Formula, Space group, System, Method, Remark, Result
aluminium diboride (AlB2), P6/mmm, "(10-11)-oriented surface, top layer B, then Al", DFT (r2SCAN), -, work function 4.37 eV
SbO(AsO4), P2_12_12_1, "V_{Sb} defect, under the most favorable growth conditions for the defect", r2SCAN with HSE06 band edges, -, formation energy with Fermi level at valence band top (charge +3) 4.85 eV; formation energy with Fermi level at valence band top (charge +2) 5.51 eV; formation energy with Fermi level at valence band top (charge +1) 6.88 eV; formation energy with Fermi level at valence band top (charge -1) 11.51 eV; formation energy with Fermi level at valence band top (charge -2) 14.51 eV; formation energy with Fermi level at valence band top (charge -3) 17.67 eV
CdTe0.743S0.257, F-43m, randomly mixed alloy, hybrid DFT (HSE06), -, calculated band gap with spin-orbit coupling 1.30 eV; calculated gap bowing 1.10 eV; bowing with spin-orbit coupling 1.19 eV
Nb0.5Au0.5, Im-3m, randomly mixed alloy, DFT (r2SCAN), "The cell didn't keep the structure that is given, since its atoms lie 0.33 Å (rms) from their sites and it was strained by 9%, so its values are those of a distorted form", volume 17.7 Å³/atom
Pb0.5Sn0.5O, P4/nmm, random alloy, r2SCAN+rVV10, -, volume 18.6 Å³/atom
Li5TlO4, P4_2/nmc, "V_{O} defect, on the 8g position, fractional coordinates 0.25, 0.64, 0.02", hybrid DFT (HSE06), further charges may be stable, transition level above valence band (+2/+1) 1.35 eV; transition level below conduction band (+2/+1) 1.95 eV; transition level above valence band (+1/0) 1.61 eV; transition level below conduction band (+1/0) 1.69 eV
K2Au2SnS4, P-1, "F on S's site, site 2i at 0.21 0.5 0.26, in the growth that favours it most", r2SCAN+rVV10 with HSE06 band edges, -, formation energy with Fermi level in mid gap 1.56 eV
Ca2MnAl2Si3O12(OH), P21/m, "(001) surface, ending in half a plane of Al over CaO, from the bulk band edges", hybrid DFT (HSE06), -, ionization energy 6.78 eV